Computed values

With HSE06 at r2SCAN's lattice, we obtain for substitutional aluminum on the zinc site adjacent to substitutional nitrogen on the tellurium site (AlZn–NTe) in sphalerite ZnTe (0 charge state, C_3v configuration) (remark: further local modes may be missing) a bond length Al-N (at the defect, 64-site cell, one k-point) of 1.866 Å.